Calculations on a neutral calcium vacancy defect in Ca2MgPt7P3 (I-4m2) (26-atom supercell) with LDA yield a density of states within about 0.4 eV of the Fermi level of 0.375 states/eV per atom.

Calculations on the (100) YZnSn2 surface (P4/nmm) (4.3-Å-thick slab) with PBEsol yield a computed band gap of 0.00 eV.

Calculations on a sodium atom occupying a magnesium lattice site in Ba2MgBi2 (C2/c) (sublattice concentration 1/6) with r²SCAN yield a substitution energy of 0.69 eV.

Calculations on Ba2SiS4 (Ama2) with rVV10 yield a computed widest gap near the Fermi level of 2.929 eV and a computed gap between filled and empty levels of 2.929 eV.

Calculations on TiRuRhZn (P4mm) with r²SCAN yield a density of states within about 0.2 eV of the Fermi level of 0.485 states/eV per atom and a mean Fermi velocity of 4.257 10⁵ m/s.

Calculations on neutral antisite magnesium on the tin sublattice in Mg7InSn2 (I4/mmm) (30-atom supercell, referenced to the pure elements) with rev-vdW-DF2 (remark: doubtful: it includes the strain energy of another functional's geometry) yield a formation energy of 1.43 eV.

With rVV10, we obtain for GeBiTe3 (P-31m) a shear modulus (Hill average) of 12.93 GPa, a Young's modulus (Hill average) of 33.35 GPa, an elastic constant C11 of 57.00 GPa, an elastic constant C12 of 19.47 GPa, an elastic constant C13 of 16.40 GPa and an elastic constant C33 of 30.68 GPa.

Calculations on a neutral silver vacancy defect in SrAgSi (P6_3/mmc) (24-atom supercell) with r²SCAN+rVV10+SOC yield a density of states within about 0.4 eV of the Fermi level of 0.726 states/eV per atom.

With r²SCAN, we obtain for a sulfur atom occupying a phosphorus lattice site in Ga4PAsSb2 (I-4) (sublattice concentration 1/4) a substitution energy of 0.53 eV.

Calculations on LiRuO3 (C2/m) with PBEsol yield a computed band gap of 0.00 eV.

Calculations on the (111) vacancy-ordered double perovskite Rb2HfCl6 surface (Fm-3m) (17.5-Å-thick slab) with LDA yield an ionization energy of 7.09 eV.

Calculations on the (010) Mg3S2Se surface (Cc) (12.2-Å-thick slab) with HSE06 yield an ionization energy of 6.96 eV.

With PBEsol, we obtain for the (10-11) TaW2Mo2 surface (R-3m) (11.2-Å-thick slab) a density of states within about 0.2 eV of the Fermi level of 0.789 states/eV per atom.

With BEEF-vdW, we obtain for neutral antisite niobium on the tungsten sublattice in TiNbWN3 (P3m1) (24-atom supercell, referenced to the pure elements) a formation energy of -1.84 eV.

With PET-MAD-S 1.6 (machine-learned potential), we obtain for CsRbK4Br6 (C2/m) a volume of 38.9 Å³/atom.

Calculations on the (11-20) surface of BaGdO2 (R-3m) (5.3 Å film) with PBEsol yield a surface energy of 1.16 J/m2.

With HSE06, we obtain for the (10-10) surface of Ba2TiMnSe6 (P-3m1) (6.0 Å film) (remark: not the ground state) a net magnetic moment of 0.30 μB/atom.

With HSE06, we obtain for neutral antisite phosphorus on the silver sublattice in a sheet of Ag2CdP2S6 (33-atom supercell) a computed widest gap near the Fermi level of 2.008 eV and a computed gap between filled and empty levels of 2.008 eV.

With WC, we obtain for MnAu2Ga (Fm-3m) a density of states within about 0.4 eV of the Fermi level of 0.421 states/eV per atom, a spin polarisation near the Fermi level of -18.82 % and a largest spin moment on one atom of 3.867 μB.

Calculations on Ba3W2O9 (R-3c) with r²SCAN yield a formation energy of -2.94 eV/atom.

Calculations on a gallium atom occupying a zinc lattice site (5-fold site) in Sr3Ag3Zn8 (C2/m) (sublattice concentration 1/16) with HSEsol yield a density of states within about 0.4 eV of the Fermi level of 0.383 states/eV per atom.

Calculations on a rubidium atom occupying a cesium lattice site in Cs2PtSSe (Imm2) (6.25% Rb-doped) with HSE06 yield a lattice constant a of 3.758 Å, a lattice constant b of 10.60 Å, a lattice constant c of 7.730 Å, a mean distance from the doped site to its 17 nearest neighbours of 3.950 Å and a change in volume per atom of -0.500 %.

Calculations on the (010) Ca2HfPbO6 surface (P2_1/c) (8.7-Å-thick slab) with r²SCAN+rVV10 yield a computed band gap of 2.16 eV.

With rVV10, we obtain for a 2D form of Sr2ZnO2I2 (I4/mmm) (2 layers thick) a hole mass (harmonic mean over directions) of 0.508 m_e.